Simulation summary

crystal & space group & system & functional & remark & result \\
\hline
bare Pt(111) & - & C atom (in C6H18N3Si; bonded to 3 H and N; C-N 1.45 Å) of reacted SiH(NMe2)3 (split into C6H18N3Si (on Pt) and H (on Pt)), coverage 0.94 per nm² & RPBE ΔSCF on r2SCAN+rVV10 geometries & its lab check passed, but had no case like this; other products may be lower; the hole is probably overscreened in this small cell & C 1s core-level binding energy relative to EF (calibrated against one experimental peak) 285.41 eV \\
amorphous form of HfF4 & - & ligand transfer F* + SiCl(CH3)3 → Cl* + SiF(CH3)3, which hands Cl to a top Hf atom (originally bonded to 6 F), lateral cell area of 1.39 nm² & ωB97M-V//r2SCAN+rVV10 & r2SCAN+rVV10 missed its lab check on barriers; one site of one small amorphous model & reaction barrier with respect to the adsorbed reactant 0.59 eV; TS energy relative to separated reactants -0.23 eV; reverse activation energy from the adsorbed products 1.00 eV; maximum energy climb along the path through desorption, from any state to a later one 1.02 eV \\
gaseous Cr(CO)5(PF3) & - & name: pentacarbonyl(trifluorophosphine)chromium & ωB97M-V//ωB97X-D3(BJ) & not checked against measurements; far from the other functionals; the double hybrid and the other functionals disagree & ionization energy (adiabatic) 7.86 eV \\
reaction 7 Al(C2H5)3(g) + ZrCl4(g) → ZrAl3(s) + 4 Al(C2H5)2Cl(g) + 13 C2H4(g) + 13/2 H2(g) & - & - & optB88-vdW//rev-vdW-DF2 & this method missed its lab check, putting depositions too far uphill & electronic energy of reaction 10.52 eV; Gibbs reaction energy at 200 °C, all gases at 1 bar each -0.66 eV; Gibbs reaction energy at 300 °C, all gases at 1 bar each -2.62 eV; Gibbs reaction energy at 400 °C, all gases at 1 bar each -4.56 eV \\
interstitial H in a heterostructure of monoclinic HfO2(010) between TiN(001) electrodes carrying 3.7 extra O per square nanometre & - & in m-HfO2, 5.6 Å from the electrode surface plane at interface 1, areal density 9.4×10¹³ cm⁻² & DFT-r2SCAN & one site in one model; the charge is unsure & charge state q(EF = EF,electrode) 1 e \\
one H substituting for O in amorphous In-Ga-Sn oxide (In:Ga:Sn = 1:1:1) & - & H sitting 1.73 Å from the Sn it is bonded to, first O neighbour of H at 2.17 Å, defect in the 0 charge state & DFT-r2SCAN & a learned potential made the glass & q_Bader(H) -0.42 e \\
gaseous SO2Cl2 & - & name: sulfuryl chloride & G0W0@ωB97X-D3(BJ)//ωB97X-D3(BJ) & - & binding energy of occupied level 1, counted from the highest, with levels of like energy grouped 12.5 eV; binding energy of occupied level 2, counted from the highest, with levels of like energy grouped 12.6 eV; binding energy of occupied level 3, counted from the highest, with levels of like energy grouped 12.7 eV; binding energy of occupied level 4, counted from the highest, with levels of like energy grouped 13.4 eV; binding energy of occupied level 5, counted from the highest, with levels of like energy grouped 14.0 eV; binding energy of occupied level 6, counted from the highest, with levels of like energy grouped 14.4 eV \\
amorphous-phase InGaZnO4 & - & In atom (neighbours O at 2.12, 2.13, 2.14, 2.16, 2.19 and 2.24 Å; nearest metal Zn at 3.05 Å; 2.8 Å from the defect) at interstitial H (charge +1; as a hydroxyl; nearest metals Ga at 2.3 Å, In at 2.5 Å, Zn at 2.5 Å, In at 2.8 Å and In at 3.4 Å) & DFT-r2SCAN & such values missed their lab check, which had only other elements; a learned potential made the glass; includes a lasting rearrangement of the glass & ¹¹⁵In C_Q -53 MHz; η (EFG) 0.63 \\
bilayer of GaSe-type Ga2SSe (Se-Ga-Ga-S from the bottom) on SnS2 with its upper layer shifted 1/6 of the cell's long diagonal from AbC CaaC stacking & - & labels start at the bottom plane, anions in upper case, common lattice imposed by strain, AbC AbbA falls at 1/3 & r2SCAN+rVV10 & not checked against measurements & energy relative to AbC AbbA stacking 41.83 meV per unit cell; interlayer distance between facing atomic planes 3.576 Å; dipole potential step (upper vacuum relative to lower vacuum) -197.5 mV \\
amorphous ternary oxide containing indium and zinc in a mole ratio of 1 to 2 & - & Zn atom (bonded to 5 O at 1.93 to 2.22 Å), melt-quench model no. 3, without defects & HSE06 on r2SCAN geometries & such values missed their lab check; a learned potential made the glass & ⁶⁷Zn C_Q -31.5 MHz \\
amorphous multicomponent oxide with In, Ga and Zn cations in a mole ratio of 5:1:3 & - & O atom (bonded to 2 In and 2 Zn at 1.97 to 2.27 Å), melt-quench model no. 6, without defects & HSE06 on r2SCAN geometries & such values missed their lab check; a learned potential made the glass & ¹⁷O C_Q 2.60 MHz \\
amorphous multicomponent oxide with In, Ga and Zn cations in a mole ratio of 2:1:3 & - & O atom (neighbours Zn at 1.95 Å (which has 5 O), In at 2.08 Å (5 O), In at 2.10 Å (5 O); 2.4 Å from the defect) at interstitial H (charge -1; as H on metal; nearest metals In at 1.9 Å, In at 2.5 Å, In at 2.5 Å, Zn at 2.5 Å and Ga at 2.7 Å) & LAK ΔSCF on r2SCAN geometries & not checked against measurements; a learned potential made the glass; usually not the lowest form at this charge; without the cell's charged background, about 0.2 eV higher per unit of positive charge & core-electron binding energy shift ΔCEBE of O 1s from the O mean in the defect-free film -0.72 eV \\
H_i in a-In-Ga-O (In:Ga = 1:2) & - & 180-atom supercell, sample 7 & DD-PBE0 & a learned potential made the glass; not checked against measurements & CTL (+1/-1) depth from the CBM, most stable site at each charge -0.13 eV \\
the reaction H2O2* → OOH* + H* on Ir(111) precovered with 2.9 PF3 per nm² & - & 1.03 nm² cell & optB88-vdW//rev-vdW-DF2 & the same calculation in rev-vdW-DF2 missed its lab check on clean surfaces' barriers; a reactant or product has no intact minimum; further bonds break past the saddle & reaction barrier measured from the adsorbed reactant 0.67 eV; ΔETS relative to the clean surface (gas-phase reference for both) 0.03 eV \\
thermal ALD of Ru on Ru(10-15) from Ru(dmpd)2, then O2, then H2 & - & doses: 10 Pa for 2 s then 100 Pa for 10 s then 100 Pa for 10 s, with 5 s purges, dmpd: 2,4-dimethylpentadienyl & a mean-field microkinetic model on rev-vdW-DF2 (worse than guessing on published processes) & this model missed its lab check; every site acts as a step edge in the model; the precursor already loosens a ligand as it lands; the model has no sink for the precursor's carbon, so any that stays limits growth; the precursor may go on decomposing, so the real window may end far lower; the film may be impure; by-products leave only because the model's crowding weakens their binding & lower limit of the ALD temperature window (scanned from 50 to 400 °C) 100 °C \\
Pd_Ni substitutional defect in amorphous Ni50Ta50 & - & site average & DFT-r2SCAN & not checked against measurements; a learned potential made the glass; only 2 sites gave a value; sites were chosen for an easy hop of the host's atom & vacancy binding energy, Eb, with a neighbouring Ni vacancy (positive if attractive) 0.20 eV; migration barrier into a neighboring Ni vacancy 1.51 eV \\
interstitial In in amorphous LaAlO3 & - & averaged over the lowest-energy site in each cell & DD-PBE0 on r2SCAN geometries & not checked against measurements; a learned potential made the glass; charge or spin leaves the guest in some cells & (0/+) thermodynamic transition level above the valence band edge 4.77 eV \\
ligand exchange [Hf(OH)4(H2O)2] + C5H2F6O2 → [Hf(C5HF6O2)(OH)3(H2O)] + 2 H2O in water & - & ligand, in any protonation state: hexafluoroacetylacetonate & r2SCAN-D4/SMD//B3LYP-D4 with 12 explicit outer waters & not checked against measurements, and ωB97M-V/SMD's mean absolute error on binding constants is 2.5 log units & log_10 K (25 °C) 10.5 \\
clean (110) surface of tantalum & - & C atom (in CH3Ga; bonded to 3 H and Ga) of reacted GaMe3 (split into CH3Ga (on Ta) and 2 × CH3 (on Ta)), surface coverage 0.81 nm⁻² & PBEsol ΔSCF on r2SCAN+rVV10 geometries & its lab check passed, but had no case like this; other products may be lower; a charge-transfer final state, so the main line may lie higher & C 1s core-level binding energy relative to EF (calibrated against one experimental peak) 283.81 eV \\
the gas-phase ligand exchange VOCl3 + Al(N(CH3)2)3 → VO(N(CH3)2)Cl2 + Al(N(CH3)2)2Cl & - & - & r2SCAN-D4 on a saddle from the learned potential OrbMol-v2 & not checked against measurements; DFT didn't confirm this saddle & relative electronic energy of the singlet TS for step 2 of 2 (separated reactants taken as zero) -123.0 kJ/mol \\
amorphous ternary oxide containing indium and zinc in a mole ratio of 2 to 1 & - & O atom (bonded to 3 In and 1 Zn; 3.31 Å from the defect) at an O vacancy holding one H (charge -1; as H on metal; the missing O was bonded to 3 In; nearest metals In at 1.9 Å, In at 2.0 Å, In at 2.7 Å, Zn at 3.0 Å and Zn at 3.1 Å) & DFT-r2SCAN & not checked against measurements; a learned potential made the glass; it may ionize in a larger cell; metals trap two of the electrons, and in HSE06 such forms are almost never as stable as charge +1; without the cell's charged background, about 0.2 eV higher per unit of positive charge; with the core hole its sign may differ & O 1s BE shift (initial state only) vs. mean O BE of the defect-free film -0.22 eV; initial-state O 1s core-level shift (CLS) from the same atom's binding energy in the pristine structure -0.09 eV \\
the first intermediate in the aqueous cleavage of the Si-C bond of Si(OH)3-CH3 (a cluster model of a low-k organosilicate) by acid hydrolysis with H3O⁺ & - & 6 further explicit waters, etchant at 1 mol/L, dissociative path; at this point: with the bond broken and nothing in its place & ωB97M-V/SMD//B3LYP-D4 & - & Si–C(leaving group) Wiberg bond index 0.04; net atomic charge of the silicon centre from intrinsic atomic orbitals 1.98 e; IAO atomic charge on the departing C atom -0.67 e \\
the aqueous cleavage of the Zr-N bond of ZrF3-NHZr(OH)3 (a cluster model of the oxidised surface of a nitride of Zr) by HF with H3O⁺ & - & 3 further explicit waters, etchant at 1 mol/L, its parts already together, a path on which the metal first binds the new group & ωB97M-V/SMD//B3LYP-D4 & this method missed its lab check; the change with temperature is unreliable; the metal has fewer neighbors than in many solids, so may react far more easily than its film; the metal may hold too few waters; ωB97M-V's barriers on metals are below measured ones; forms with a further bridge, which can be much lower, were left out & activation free energy at 80 °C (largest rise from the reactants or any earlier minimum) 45.6 kJ/mol; log₁₀(k_TST/s⁻¹) per bond (80 °C, [preassociated etchant] = 1 M) 6.1 \\
As on Ga's site with added H near the interface of Al2O3 on cation-terminated In0.5Ga0.5As(001) & - & 0.6 Å into the In0.5Ga0.5As from interface 1, its upper cation-terminated (001) face against Al2O3 & DFT-r2SCAN & one site in one model; the passivant doesn't stay bonded at the defect; not checked against measurements & detachment energy of hydrogen as a free atom, with the charge state staying at +2 1.72 eV; detachment energy of hydrogen as a free atom, with the charge state staying at 0 1.96 eV \\
bare Ni(111) & - & ordered monolayer of the sulfonic acid C6H6O3S (R-SO3H → RSO3* + ½ H2, R = phenyl), 3.85 molecules per nm², 2 per cell & BEEF-vdW on rev-vdW-DF2 geometries & not checked against measurements; uncertain by about 0.2 μB & change in slab spin moment due to the molecular overlayer (ferromagnetic state) 0.2 μB per molecule \\
reaction Mo((CH3)3CN)2(N(CH3)2)2* → Mo(CH3C(CH2)(CH3)N)((CH3)3CN)(N(CH3)2)2* + H* on Mo(321) precovered with 3.0 N(CH3)2 per nm² & - & simulation cell of 1.67 nm² in the surface plane & rev-vdW-DF2 & this method missed its lab check on clean surfaces' barriers; any barrier to entering the layer is left out & transition-state energy relative to the gas-phase reactant -0.07 eV \\
GaP (gallium phosphide) & - & cadmium-vacancy pair (Cd_Ga–Vac_Ga), charge state -2 & DFT-r2SCAN & such values missed their lab check, which had only other elements; one k-point can split like atoms by about 0.3 eV & initial-state contribution to the Ga 2p XPS binding-energy shift from the pristine crystal, averaged over 2 atoms 4.2 Å from the defect centre -0.77 eV; P 2p binding energy shift relative to defect-free bulk in the initial-state approximation (single atom 4.2 Å from the defect centre) -0.71 eV; initial-state contribution to the Ga 2p XPS binding-energy shift from the pristine crystal, averaged over 2 atoms 4.9 Å from the defect centre -0.77 eV; Ga 2p binding energy shift relative to defect-free bulk in the initial-state approximation (single atom 5.3 Å from the defect centre) 0.30 eV \\
Aurivillius-phase strontium bismuth tantalate & Cmc21 & tin on the tantalum site (Sn_Ta) & DFT-r2SCAN & this charge state isn't settled & nearest-neighbour Sn–O distance, charge state 0 2.02 Å; displacement of Sn from the lattice site in charge state 0 0.05 Å \\
interstitial H near the GeO2/Ge(111) interface & - & site in a-GeO2 at 1.2 Å from interface no. 1, coordinated by 1 O in the +1 state and by 1 O in the -1 state & TASK & one site in one model; the H stays a proton, with its electrons on the stack's own atoms; the same calculation in HSE06 missed its lab check & disproportionation energy U_eff for 2 D^q → D^(q+1) + D^(q−1), q = 0 -0.01 eV \\
amorphous Ta2O5 with 4.7 OH per nm² & - & O atom (bonded to H and C; donating an H bond to O) of intact adsorbed acetic acid, coverage 0.79 per nm² & r2SCAN ΔSCF on r2SCAN+rVV10 geometries & its lab check passed, but had no case like this; one small patch, and a learned potential made the glass; the surface is metastable, as it has a lower form; at best metastable, as a reacted form is lower & O 1s core-level binding energy (CLBE, from the surface's pre-adsorption vacuum level, aligned to one measured peak) 538.66 eV; binding energy offset of the oxygen 1s photoemission peak from the substrate's own peak 3.43 eV; initial-state contribution to the O 1s core-level shift relative to the substrate peak 1.79 eV; final-state contribution to the O 1s core-level shift relative to the substrate peak 1.64 eV \\
gas-phase ion-pair formation e⁻ + WO(NMe2)2 → WO(NMe2)⁻ + NMe2⁺ (rearranged) + e⁻ & - & - & PBE0-D3(BJ)//ωB97X-D3(BJ) & not checked against measurements; a ground state's spin is unsure & reaction threshold energy from thermochemistry at 0 K 8.90 eV \\
GaSb & F-43m & under a constant hydrostatic pressure of 4 GPa, in shear on (111) along [11-2], other stresses relaxed, stress and strain counted from the hydrostatic state & DFT-r2SCAN & - & d_min(Ga–Sb) at peak stress (neighbor pairs of the unstrained lattice) 2.59 Å; maximum Ga–Sb bond length at peak stress (bonds as defined in the unstrained crystal) 2.64 Å \\